compound & symmetry & system & functional & remark & formation energy from the elements [eV atom⁻¹] \\
\hline
Sn₂InAuNi₈ & P3m1, No. 156 & - & MACE-MPA-0 (machine-learned potential) & - & 0.0 \\
C₂H₆Cl₅TaTe & Cmc2₁, No. 36 & - & r2SCAN+D3(BJ) & - & -0.8 \\
CsPCl₆ & F-43m, No. 216 & - & HSE06 & - & -1.0 \\
Ru₄CrV₅ & P4/mmm, No. 123 & - & MACE-MPA-0 (machine-learned potential) & - & -0.3 \\
CB4Cl6O & R3m & - & rev-vdW-DF2 & - & -0.8 \\
CsGeBi & P6₃mc, No. 186 & - & GAM & - & -0.1 \\
CuPt₅ & P-62m, No. 189 & - & optB88-vdW & - & 0.0 \\
Ga₄SbAs₃ & P6₃mc, No. 186 & - & PBEsol & - & -0.2 \\
CrCu₂Se₄ & P-42m, No. 111 & - & LDA & doubtful: it includes the strain energy of another functional's geometry & -0.2 \\
Si₂CAs₄ & Aea2, No. 41 & - & HSE06 & - & 0.5 \\
AsTlF₆ & R-3, No. 148 & - & PET-MAD-S 1.6 (machine-learned potential) & - & -2.0 \\
SnIn₂GeS₄ & P2/m, No. 10 & - & SOGGA & - & -0.4 \\
Ga₄CdSb₄Se & Cm, No. 8 & - & HSE06 & - & -0.3 \\
KSbSeTe & R3m & - & vdW-DF3-opt2 & doubtful: it includes the strain energy of another functional's geometry & -0.6 \\
AgLi₂AsSeS₃ & Cm, No. 8 & - & MACE-MPA-0 (machine-learned potential) & - & -0.6 \\
Na2Li2CaBi2 & R-3m & - & vdW-DF-C09 & - & -0.6 \\
Be2HgSe3 & Cc & - & LDA & doubtful: it includes the strain energy of another functional's geometry & -0.6 \\
CdCu₂SiTe₄ & Aem2, No. 39 & - & PET-OMat-S+D3(BJ) (machine-learned potential) & - & -0.1 \\
Cd₆Zn₃BeS₂Te₈ & P1, No. 1 & - & HSE06 & - & -0.6 \\
FeK₃O₄ & I4/mmm, No. 139 & - & PBEsol & - & -1.3 \\
Bi₂CuS₃F & P2₁/m, No. 11 & - & rev-vdW-DF2 & doubtful: it includes the strain energy of another functional's geometry & -0.7 \\
SrFe2S6 & P-31m & - & r²SCAN & doubtful: a missing or small moment may come from starting with too little spin, or none & -0.5 \\
Zn₂Be₂NaP₃ & R3m, No. 160 & R3m configuration, 50% heteroatomic pairs & LDA & doubtful: it includes the strain energy of another functional's geometry & -0.2 \\
PdCu2In2 & R-3m & - & HSE06 & - & -0.3 \\
MnYC & P4₂/mmc, No. 131 & - & LDA & not the ground state; doubtful: it includes the strain energy of another functional's geometry & -0.1 \\
UCs₂O₂Br₄ & C2/m, No. 12 & - & PBEsol & - & -2.2 \\
Sn₂Ge₂C₃ & R3m, No. 160 & - & PBEsol & - & 0.8 \\
Pb₂Te₃ & P1, No. 1 & - & PBEsol & - & -0.2 \\
Ba2ScBiZr2O9 & Cmmm & - & MACE-MPA-0 (machine-learned potential) & - & -3.0 \\
HgCaGe & Pnma, No. 62 & - & MS1 & doubtful: it includes the strain energy of another functional's geometry & -0.5 \\
Sn₅SiC₄ & R3m, No. 160 & - & MS-PBEl & doubtful: it includes the strain energy of another functional's geometry & 0.7 \\
Si₂AsP & Amm2, No. 38 & - & PBEsol & - & 0.0 \\